Simulation summary

Task: estimate the r2SCAN on r2SCAN+rVV10 geometries result for a C atom (in C6H14N; bonded to H, N and 2 C; one of 2 alike) of the adsorbed product of the step SiH3(NiPr2) → SiH3* + NiPr2* on bare TiN(100) surface (at a coverage of 0.86/nm²) (remark: the product may have lower forms).
Answer: Bader atomic charge q(C) in the electronic ground state 0.44 e and difference between the highest and lowest initial-state C 1s shifts of like atoms 0.06 eV